Simulation summary

Task: estimate the DFT-PBEsol result for the (010) surface plane of Si<sub>2</sub>CGe in Cm, #8 (5.1 Å thin film).
Answer: vacuum work function 5.13 eV

Task: estimate the DFT-PBE result for the (10-10) surface plane of tantalum niobium nitride (TaNbN<sub>2</sub>) in P-3m1, #164 (5.0 Å thin film).
Answer: vacuum work function 4.49 eV

Task: estimate the DFT-PBE result for the (110) surface plane of Ru in Fm-3m, #225 (8.1 Å thin film).
Answer: vacuum work function 4.29 eV
Experimentally, Ru (hexagonal close packed, P63/mmc) has a work function of 4.71 eV.

Q: What does LAK give for the (001) surface plane of Co<sub>2</sub>GeSi in P2<sub>1</sub>, #4 (13.5 Å thin film)?
A: The vacuum work function is 4.52 eV.

Task: estimate the DFT (LDA) result for a sheet of TaSnS2Se2 in Pm (1 layer) (remark: doubtful).
Answer: vacuum work function 5.62 eV

Q: What does AM05 give for the (111) surface plane of L12 Au<sub>3</sub>Ag in Pm-3m, #221 (7.0 Å thin film)?
A: The vacuum work function is 5.19 eV.

Task: estimate the DFT-PBEsol result for a slab model of the (010) surface of tantalum titanium silicide (TaTiSi<sub>2</sub>) (~10 Å thick, indexed on the ordered crystal's axes, outermost Ta replaced by Hf).
Answer: vacuum work function 3.87 eV

Task: estimate the WC result for the (10-10) surface plane of stumpflite (PtSb) (7.3 Å thin film).
Answer: vacuum work function 4.59 eV